Ag7 Pd1 (Fm-3m); r2SCAN; transition temperature T_c calculated with μ* set to 0.10: 0.00 K; transition temperature T_c calculated with μ* set to 0.16: 0.00 K
Ag1 Bi1 O2 (P21/m); HSE06; high-frequency dielectric constant: 5.68; refraction index: 2.38; double refraction: 0.188; reflectance in the transparent region below the gap: 0.167; electronic polarizability: 9.75 Å³ per formula unit
Y2CoRhO6 (P21/c); r2SCAN+U; low-frequency dielectric constant: 16
Cu2ZnGeSe2S2 (Fmm2), holes; r2SCAN with spin–orbit coupling (remark: The undoped crystal's own electrons and holes change the coefficient by 10 μV/K or more up to 10¹⁸ per cm³ at 600 K and up to 10¹⁹ at 900 K, and the second set's often at heavier doping and lower temperature too. Those values, of which some even have their sign reversed, hang on the gap, and on giving electrons and holes the same relaxation time. r2SCAN usually makes a gap too narrow. HSE06 gives these bands a gap of 1.13 eV); Seebeck coefficient at room temperature and a carrier concentration of 1e+18 cm⁻³: 474 uV/K; Seebeck coefficient at room temperature and a carrier concentration of 1e+19 cm⁻³: 283 uV/K; Seebeck coefficient at room temperature and a carrier concentration of 1e+20 cm⁻³: 133 uV/K; Seebeck coefficient at room temperature and a carrier concentration of 1e+21 cm⁻³: 70 uV/K
Ba1 Ge1 Mn1 (P4/nmm); r2SCAN (remark: may be too low, without LO-TO splitting); ω_max: 201 1/cm
Au2 La1 Si2 (I4/mmm); r2SCAN (remark: without LO-TO splitting); highest phonon wavenumber at q = 0 (without LO–TO splitting): 406 1/cm
In1 O5 P1 V1 (P-1); r2SCAN+U; formation energy: -2.4 eV/atom
F6 Hf1 Ti1 (R-3m); r2SCAN+U and HSE06; low-frequency dielectric constant: 5
ZnSn(BO3)2 (R-3), at 600 K; r2SCAN; κ_L along a: 5.4 W/m-K; lattice thermal conductivity κ_l in the b direction: 5.4 W/m-K; κ_ph ∥ c: 4.1 W/m-K
Li4Ba (P63/mmc); r2SCAN; phonon energy at 50% accumulation of the 77 K electrical resistivity: 6.5 meV
Cu2 Th1 (P6/mmm); r2SCAN; 298 K rms displacement ⟨u_c²⟩^(1/2) of thorium atoms: 0.086 angstrom; root mean square atomic displacement (Th, ⊥ c, 298 K): 0.094 angstrom; 298 K rms displacement ⟨u_c²⟩^(1/2) of copper atoms: 0.127 angstrom; root mean square atomic displacement (Cu, ⊥ c, 298 K): 0.089 angstrom
Bi1 Li1 O4 Pd2 (P4/nmm), 600 K; r2SCAN; third- to second-order force ratio F_3/F_2 in percent at classical thermal displacements: 22; Γ_4ph as a percentage of Γ_total for heat-carrying phonons: 9; Wigner coherence term as a percentage of total κ_L: 4
Hf1 Nd2 S5 (Pnma), 300 K; r2SCAN; median MFP of heat-carrying phonons: 40 nm; median speed of heat-carrying phonons: 2.4 km/s; median phonon lifetime (heat-carrying modes): 15 ps
Ge1 Mg4 Sn1 (R-3m); HSE06 with spin–orbit coupling; σ/τ (undoped, 300 K): 0.13 ×10¹⁸ per Ω m s; σ/τ (undoped, 600 K): 1.3 ×10¹⁸ per Ω m s; σ/τ (undoped, 900 K): 4.1 ×10¹⁸ per Ω m s
Ni2 Pd2 Sb4 Zr3 (Pm); HSE06 with spin–orbit coupling; Seebeck coefficient S (undoped, DOS scattering, 300 K): 32 uV/K; Seebeck coefficient S (undoped, DOS scattering, 600 K): 49 uV/K; Seebeck coefficient S (undoped, DOS scattering, 900 K): 44 uV/K
Cs1 Nb1 O8 P2 (C2/m), conduction electrons; r2SCAN with spin–orbit coupling; Seebeck coefficient at 600 K and a carrier concentration of 1e+18 cm⁻³: -707 uV/K; Seebeck coefficient at 600 K and a carrier concentration of 1e+19 cm⁻³: -509 uV/K; Seebeck coefficient at 600 K and a carrier concentration of 1e+20 cm⁻³: -314 uV/K; Seebeck coefficient at 600 K and a carrier concentration of 1e+21 cm⁻³: -138 uV/K